First-principles data

DFT-HSE06 gives Ge$_{3}$TiO$_{8}$ (#47) (lattice fixed to that of Ge$_{3}$SiO$_{8}$) a theoretical lowest direct bandgap of 3.332 eV.
DFT-HSE06 gives Zn$_{2}$AgI$_{5}$ (#1) a theoretical lowest direct bandgap of 3.541 eV.
DFT-HSE06 predicts that MgK$_{2}$H$_{3}$F (#71) (at 1.5 gigapascals) has a theoretical lowest direct bandgap of 5.159 eV.
DD-RSH-CAM gives NaLiSrBr4 (Cm) (pressurized to 3 GPa) a theoretical lowest direct bandgap of 7.368 eV.
WC predicts that ordered AuSn$_{0.5}$Ge$_{0.5}$Br$_{3}$ (#148) has a theoretical lowest direct bandgap of 1.073 eV.
r2SCANh predicts that AuLiAs$_{2}$ (#12) has a theoretical lowest direct bandgap of 1.679 eV.
LDA (VWN) gives SnInSrH (#156) a theoretical lowest direct bandgap of 0.406 eV.
DFT-r2SCAN gives Al$_{3}$AsSb$_{2}$ (#44) (at 3 gigapascals) a theoretical lowest direct bandgap of 1.339 eV.